DFT results

| Crystal | Case | Theory | Remark | net atomic charge of Na from Bader analysis [e] | net spin moment [Bohr magnetons] |
|---|---|---|---|---|---|
| single Na atom inserted into an organosilicate glass network (SiCOH) with a 2:3 ratio of methyl groups to Si atoms | total cell charge 0, mean over cells of the lowest-energy site | DFT-r2SCAN | the glass is a bond-switching model; charge or spin leaves the guest in some cells | 0.54 | 1 |